DFT results

Formula; System; Functional; Remark; Result
amorphous 1:3:2 indium-gallium-zinc oxide; "Ga atom (neighbours O at 1.80, 1.84, 1.86 and 1.87 Å; nearest metal Zn at 2.92 Å; 2.35 Å from the defect) at interstitial H (charge +1; as a hydroxyl; nearest metals Ga at 2.3 Å, Zn at 2.7 Å, In at 2.7 Å, Ga at 2.9 Å and In at 2.9 Å)"; r2SCAN ΔSCF; "not checked against measurements; a learned potential made the glass; without the cell's charged background, about 0.2 eV higher per unit of positive charge"; Ga 2p XPS binding energy shift vs. the mean over Ga atoms in the defect-free film 0.40 eV
InGaZnO4 (amorphous, quench rate = 3 K/ps); "Ga atom (with a share of the trapped electrons; neighbours O at 1.93, 2.02, 2.04 and 2.09 Å; nearest metal In at 2.76 Å; 3.01 Å from the defect) at interstitial H (charge -1; as a hydroxyl; nearest metals Zn at 2.3 Å, Zn at 2.5 Å, In at 2.6 Å, In at 2.6 Å and Ga at 3.0 Å)"; HSE06 ΔSCF on r2SCAN geometries; "not checked against measurements; a learned potential made the glass; it may ionize in a larger cell; metals trap two of the electrons, and in HSE06 such forms are almost never as stable as charge +1; without the cell's charged background, about 0.2 eV higher per unit of positive charge"; Ga 2p XPS binding energy shift vs. the mean over Ga atoms in the defect-free film -0.63 eV
beta-gallium oxide; interstitial Ga (Ga_i), charge +3, on the Ga site with 6 O at 1.94 to 2.08 Å, atom: Ga with 4 O at 1.81 to 1.89 Å and 1 Ga at 2.58 Å, part of the defect; PBEsol ΔSCF on r2SCAN geometries; such values missed their lab check, which had only other elements; Ga 2p XPS chemical shift vs. the mean of all gallium sites in the defect-free crystal 1.53 eV
amorphous oxide of Ga and Zn in the atomic ratio 1:2; "Ga atom (with a share of the trapped electrons; neighbours O at 1.83, 1.90 and 1.91 Å; nearest metal Ga at 2.46 Å; 1.74 Å from the defect) at an O vacancy holding one H (charge -1; as H on metal; the missing O was bonded to 2 Ga and 1 Zn; nearest metals Ga at 1.6 Å, Ga at 1.7 Å, Zn at 2.1 Å, Zn at 2.6 Å and Zn at 3.5 Å)"; HSE06 ΔSCF on r2SCAN geometries; "not checked against measurements; a learned potential made the glass; metals trap two of the electrons, and in HSE06 such forms are almost never as stable as charge +1; without the cell's charged background, about 0.2 eV higher per unit of positive charge"; Ga 2p XPS binding energy shift vs. the mean over Ga atoms in the defect-free film -0.65 eV
wurtzite gallium nitride; N-N pair (N_i–N_i), charge +2, atom: Ga with 5 N at 1.85 to 2.39 Å and 2 Ga at 2.68 Å, 1.9 Å from the defect; HSE06 ΔSCF on r2SCAN geometries; such values missed their lab check, which had only other elements; Ga 2p XPS chemical shift relative to the defect-free host 1.43 eV
amorphous oxide of Ga and Zn in the atomic ratio 5:1; "Ga atom (neighbours O at 1.84, 1.86, 1.99, 2.01 and 2.11 Å; nearest metal Ga at 2.83 Å; 3.4 Å from the defect) at interstitial H (charge +1; as a hydroxyl; nearest metals Ga at 2.4 Å, Ga at 2.6 Å, Ga at 2.6 Å, Ga at 2.8 Å and Ga at 3.4 Å)"; HSE06 ΔSCF on r2SCAN geometries; "not checked against measurements; a learned potential made the glass; includes a lasting rearrangement of the glass; without the cell's charged background, about 0.2 eV higher per unit of positive charge"; Ga 2p XPS binding energy shift vs. the mean over Ga atoms in the defect-free film 0.00 eV
GaN/SiO2 heterostructure formed on the polar surfaces of GaN; "Ga atom (bonded to 3 N at 1.98 to 2.01 Å; 0.0 Å from the defect's centre; 0.6 Å into the GaN from the interface at the Ga face (0001) of GaN) at a Ga dangling bond (backed by three N) (charge 0; spin moment 1 μB; 0.6 Å into the GaN from the interface at the Ga face (0001) of GaN) in a stack"; HSE06 ΔSCF; "atoms' shifts narrowly missed their lab check; one small model of the interface; the mean of any spin-split line"; XPS binding-energy shift of Ga 2p from the same atom's defect-free value 0.13 eV
amorphous 3:1:2 indium-gallium-zinc oxide; "Ga atom (neighbours O at 1.82, 1.82, 1.85 and 1.88 Å; nearest metal In at 2.81 Å), defect-free, quenched sample 2"; HSE06 ΔSCF on r2SCAN geometries; "not checked against measurements; a learned potential made the glass"; Ga 2p XPS binding energy shift vs. the mean over Ga atoms in the defect-free film 0.13 eV